Computed values

crystal	space group	system	theory	remark	result
the reaction cyclo[C(CH2CH3)CH2CH2CHCH]* → EtCpH* + H* on Ru(0001)	-	EtCpH: 1-ethylcyclopentadiene	r2SCAN+rVV10//rev-vdW-DF2	not checked against measurements	ΔrE for separately adsorbed species -0.46 eV
silicon-doped HfO2, orthorhombic, space group Pbcn (No. 60), 6.25% cation-site doping	-	Hf30Si2O64 SQS supercell, one configuration, matched to the polar phase's (001) plane at -2% biaxial strain, own lowest-energy orientation	PBEsol	not checked against measurements	calculated band gap (counting any defect levels) 4.43 eV
an adlayer of acac on Sc/Si-terminated ScSi(010) (axes c < a < b)	-	1.16 nm² cell, acac: acetylacetonate	r2SCAN+rVV10//rev-vdW-DF2	not checked against measurements; lies above a mixture of thinner and denser layers in rev-vdW-DF2	average formation energy ΔE_form per adsorbed species at 1.7 adsorbates/nm², with gaseous CH4, H2O and H2 as references 2.69 eV
ZrO2 (polar orthorhombic, No. 29) doped with La and Nb on 12.5% and 12.5% of the cation sites respectively	-	relaxed lattice parameters and positions (zero stress), one Zr24La4Nb4O64 SQS, no configurational averaging	LDA	linear only in small fields; functionals disagree widely	direction-averaged clamped-strain static permittivity 34.5; static dielectric constant along the long a axis at fixed strain 24.4; static dielectric constant along b at fixed strain 33.5; low-frequency dielectric constant along [001], the polar axis, at constant strain 45.5
alpha-quartz SiO2	P3_221	Mg_Si-F_O, charge 0, spin 1/2, about C1 symmetry, nucleus: O with 2 Si at 1.60 to 1.63 Å, 2.54 Å from the atom with the most spin	DD-PBE0 on HSE06 geometries	HSE06, which gave the structure, may spread the hole too far	isotropic ¹⁷O hyperfine constant A_iso -3.40 MHz; anisotropic ¹⁷O hyperfine coupling constant b (A∥ = a + 2b) -6.96 MHz; ¹⁷O CQ -5.31 MHz; Voronoi atomic spin population ρ 0.033 electrons
Si(100)-(2×1) with H-Si-Si-H surface dimers (one H per dimer atom)	-	reaction Si-H* + aniline → Si-NHPh* + H2, surface cell area 1.18 nm²	r2SCAN+rVV10	not checked against measurements	ΔE, separated reactants → adsorbed products -0.38 eV; ΔEr for non-interacting reactants going to non-interacting products -0.31 eV; desorption energy of the gaseous by-product 0.06 eV
amorphous InGaZnO4 (cooled at 270 K/ps)	-	O atom (bonded to 1 In, 1 Ga and 1 Zn at 1.86 to 2.09 Å), defect-free, quenched sample 2	LAK on r2SCAN geometries	such values missed their lab check; a learned potential made the glass	oxygen-17 quadrupolar coupling C_Q 4.73 MHz
clean Mo(110)	-	one impact of a neutral 25 eV Cl atom, incident along the normal, on a line that passes 0.87 Å from Mo at the top and 0.84 Å from Mo 2.1 Å below the top, slab at 0 K, at the moment of the greatest force on the projectile	r2SCAN+rVV10 on r2SCAN geometries	not checked against measurements; one trajectory, not a mean	P.E. w.r.t. the resting slab and a non-interacting projectile 11.18 eV
adsorbed H2O on clean InAs(110)	-	undissociated, 0.64 molecules/nm²	r2SCAN+rVV10	-	surface distortion energy 0.09 eV; distortion energy of the adsorbate, E_dist,ads 0.01 eV; interaction energy of the deformed adsorbate and surface -0.98 eV; adsorption energy contribution from nonlocal vdW correlation -0.11 eV; zero-point energy change upon adsorption (ΔZPE) 0.08 eV; maximum adsorbate vibrational wavenumber (harmonic approximation) 3616 cm^-1
180° (100) wall between ferroelectric domains of Pca21 orthorhombic HfO2	-	tetragonal pattern unchanged across the wall, polar layers lined up, nonpolar axes a and b strained by -1.5% and 0%, respectively	r2SCAN+rVV10	not checked against measurements	domain-wall energy 273.5 mJ/m²; domain-wall migration barrier for a one-step shift of the whole wall, with O staying in its cation tetrahedron 98.3 mJ/m²; intrinsic coercive field for rigid wall motion at 0 K, with O atoms staying within their cation tetrahedra 12 MV/cm; polarization discontinuity across the wall, O retained in its cation tetrahedron 112.6 μC/cm²; expansion perpendicular to the domain wall 2 pm
the aqueous equilibrium [VO(H2O)5]²⁺ + F⁻ ⇌ [VOF(H2O)4]⁺ + H2O	-	-	PBE0-D3(BJ)/SMD//B3LYP-D4 with 12 explicit outer waters	the same calculation in ωB97M-V/SMD missed its lab check; the method's mean absolute error on like measurements is 2.2 log units; a structure keeps a stray imaginary mode	log stability constant (log₁₀ K) at 25 °C 5.2
the Si vacancy on Ru/Si-terminated CsCl-type RuSi(211)	-	ideal cut	RPBE	not checked against measurements; this ideal face wouldn't be stable in equilibrium	effective formation energy at 300 °C relative to the stoichiometric bulk crystal 1.78 eV
cubic Al3Sc	Pm-3m	W_Al center	PBEsol on r2SCAN geometries	not checked against measurements	W impurity formation energy, referenced to bulk W and bulk Al 1.36 eV
Ta((CH3)3CN) adsorbed at the (10-12) face of TaSi2 with Si termination	-	-	rev-vdW-DF2	-	d(Ta–N) in the adsorbate 2.13 Å; d(C–N) in the adsorbate 1.51 Å
sinoite (Si2N2O)	-	V_O-C_N, charge +1, atom: C with 3 Si at 1.67 to 1.77 Å, part of the defect	r2SCAN	-	ground-state q_Bader(C) -2.67 e